Computed values

r²SCAN predicts that Fe5Co2Rh (I4/mmm) has a density of states within about 0.4 eV of the Fermi level of 0.340 states/eV per atom, a spin polarisation near the Fermi level of -20.76 %, a shear modulus (Hill average) of 111.3 GPa, a Young's modulus (Hill average) of 282.8 GPa, a highest zone-centre vibration of the computed cell of 320.8 cm⁻¹ and a largest spin moment on one atom of 3.085 μB.
BEEF-vdW predicts that the trigonal TiLiTe2 (11-20) surface (P-3m1, trigonal) (9.7 Å film) has a density of states within about 0.2 eV of the Fermi level of 0.408 states/eV per atom, a spin polarisation near the Fermi level of 59.20 % and a largest spin moment on one atom of 0.882 μB.
HSE03 gives a neutral Nb monovacancy in trigonal Mo2NbHfN4 (P3m1, trigonal) (32-atom cell) a density of states within about 0.4 eV of the Fermi level of 0.395 states/eV per atom.
r²SCAN predicts that the orthorhombic Ga2Ta3Zr (110) surface (Fmm2, orthorhombic) (6.7 Å film) has a work function of 3.99 eV.